Calculated properties

Formula & Space group & Case & Method & Remark & Result \\
\hline
YRhNiB2C & I-4m2, tetragonal & - & vdW-DF2 & - & DOS within ~0.4 eV of E_F 0.219 states/eV per atom \\
TlAuSe & C2/m & P substituting for Se, 1 in 12 & DFT-HSE06 & - & DOS within ~0.4 eV of E_F 0.116 states/eV per atom \\
MoWRu6Ge8 & R3, rhombohedral & - & AM05 & - & DOS within ~0.4 eV of E_F 0.614 states/eV per atom \\
Hf5TiN6 & P-6m2, hexagonal & - & DFT-PBEsol & - & DOS within ~0.4 eV of E_F 0.250 states/eV per atom \\
La2Al4SnSi3 & Amm2 & - & DFT-HSE06 & - & DOS within ~0.4 eV of E_F 0.438 states/eV per atom; ω_max(Γ) of the simulation cell 356.0 1/cm; mixing enthalpy with respect to I4/mmm LaAl2Si2 and I4/mmm LaAl2Sn2 21.25 meV atom⁻¹ \\
TiAg3 & Fm-3m & - & DFT-PBEsol & - & DOS within ~0.4 eV of E_F 0.794 states/eV per atom \\
Y2Ni4CuAs3 & P-4m2 & neutral As vacancy (4-fold site), 30-atom cell & MS1 & doubtful: the average over energy may be far from the value at the Fermi level itself, and can even change the other way & DOS within ~0.4 eV of E_F 0.628 states/eV per atom \\
TaMn4Ga & F-43m, cubic & neutral Ga monovacancy (V_Ga), 24 atoms per supercell & DFT-HSE06 & - & DOS within ~0.4 eV of E_F 0.457 states/eV per atom; spin polarization P close to the Fermi level -24.77 %; total magnetic moment per cell 51.54 Bohr magnetons; largest atomic spin magnetic moment 3.593 Bohr magnetons \\
TiFeO4 & I-4m2, tetragonal & Ru substitutional on Fe (Ru_Fe), 1/5 substitution & r2SCAN+rVV10 & doubtful & DOS within ~0.4 eV of E_F 0.116 states/eV per atom; spin polarization P close to the Fermi level 75.74 %; total magnetic moment per cell 14 Bohr magnetons; largest atomic spin magnetic moment 3.466 Bohr magnetons \\
TiFe6Sn6 & P6/mmm, hexagonal & neutral Fe monovacancy (V_Fe), 39 atoms per supercell & DFT-r2SCAN & not the ground state & DOS within ~0.4 eV of E_F 0.474 states/eV per atom; spin polarization P close to the Fermi level -23.86 %; total magnetic moment per cell 43.59 Bohr magnetons; largest atomic spin magnetic moment 2.793 Bohr magnetons \\
Cs4Cu3NiAs4 & P1 & - & DFT-r2SCAN & - & DOS within ~0.4 eV of E_F 0.496 states/eV per atom; spin polarization P close to the Fermi level -25.02 %; largest atomic spin magnetic moment 0.575 Bohr magnetons; mixing enthalpy with respect to C2/m CsCuAs and C2/m CsNiAs -2.081 meV atom⁻¹ \\
ScTiN & Pnma, orthorhombic & neutral Ti monovacancy (V_Ti), 24 atoms per supercell & DFT-HSE06 & - & DOS within ~0.4 eV of E_F 0.537 states/eV per atom \\
Ag2In5 & I4/mmm & Cd substituting for In (site 2 of 3), 1 in 25 & DFT-HSE06 & - & DOS within ~0.4 eV of E_F 0.359 states/eV per atom \\
ScPt5P & P4/mmm, tetragonal & neutral Pt monovacancy (V_Pt) (12-fold site), 28 atoms per supercell & DFT-HSE06 & - & DOS within ~0.4 eV of E_F 0.181 states/eV per atom \\
BaCa3Al8 & Cm, monoclinic & neutral interstitial Ca (Ca_i), 36 atoms per supercell & HISS & - & DOS within ~0.4 eV of E_F 0.393 states/eV per atom \\
Ag2Au6Sn & Imm2, orthorhombic & - & HSE12s & - & DOS within ~0.4 eV of E_F 0.239 states/eV per atom; mixing enthalpy with respect to I4/mmm Au8Sn and I4/mmm Ag8Sn -30.95 meV atom⁻¹ \\